DFT results

a-InGaZnO4 (low density, 5.24 g/cc), O atom (bonded to 1 In, 1 Ga and 1 Zn; 3.23 Å from the defect) at an O vacancy holding one H (charge +1; as H on metal; the missing O was bonded to 2 In and 2 Zn; nearest metals In at 2.0 Å, Zn at 2.2 Å, In at 2.2 Å, Zn at 2.3 Å and Ga at 3.4 Å) by LAK on r2SCAN geometries (remark: such values missed their lab check; a learned potential made the glass; the sign means little, as η is near 1) => ¹⁷O quadrupole coupling constant (C_Q) -2.69 MHz